Calculated properties

Fe4Ga (I4/m, no. 87), (121)-oriented surface / r2SCAN / surface energy γ: 2.0 J m⁻²
HoMgIn (P-62m), (11-20) surface / r2SCAN / surface energy γ: 1.2 J m⁻²
N2SiZr4 (Cmcm, no. 63), (023)-oriented surface / r2SCAN / surface energy γ: 1.9 J m⁻²
Pd3S8 (R-3), (11-23) surface / RPBE / surface energy γ: 0.1 J m⁻²
Ce2CoCuGe4 (Amm2, no. 38), (113)-oriented surface / r2SCAN+rVV10 / surface energy γ: 1.3 J m⁻²
MnP-type PdGe (Pnma), (001) surface / RPBE (remark: perhaps lowered by a distortion) / surface energy γ: 0.7 J m⁻²
Ca2Pd6Sb (C2/m), (001) surface / r2SCAN / surface energy γ: 1.0 J m⁻²
Be3Ta2 (Cmcm, no. 63), (100)-oriented surface / r2SCAN / surface energy γ: 3.0 J m⁻²
AgCu2SbSe4 (I-42m, no. 121), (112)-oriented surface / r2SCAN+rVV10 / surface energy γ: 0.4 J m⁻²
SrY2O2 (I4/mmm), (001) surface / r2SCAN+rVV10 / surface energy γ: 0.7 J m⁻²
F5Sr2 (C2/m, no. 12), (001)-oriented surface / r2SCAN / surface energy γ: 0.1 J m⁻²
CuGe4Zr2 (Cmcm, no. 63), (061)-oriented surface / r2SCAN / surface energy γ: 1.4 J m⁻²
BGe3Zr5 (P63/mcm, no. 193), (21-30)-oriented surface / r2SCAN / surface energy γ: 1.8 J m⁻²
Li2Cd2O3 (R-3m), (0001) surface / r2SCAN / surface energy γ: 0.6 J m⁻²
N2Ti5 (C2/c, no. 15), (11-1)-oriented surface / r2SCAN+rVV10 / surface energy γ: 2.6 J m⁻²
Ge2Sc5 (C2/c, no. 15), (11-1)-oriented surface / r2SCAN / surface energy γ: 1.3 J m⁻²